DFT results

We ran DD-PBE0 on HSE06 geometries on the point defect Sc_Hf in m-HfO2 (charge 0, spin 1/2, about C1 symmetry, nucleus: Hf with 7 O at 2.04 to 2.23 Å, 2.23 Å from the atom with the most spin) (remark: a lower, rearranged state exists; the isotropic part lacks core polarization) and found that its isotropic ¹⁷⁷Hf hyperfine coupling a is -14.1 MHz and its axial ¹⁷⁷Hf hyperfine coupling b (A∥ = a + 2b) is -0.65 MHz.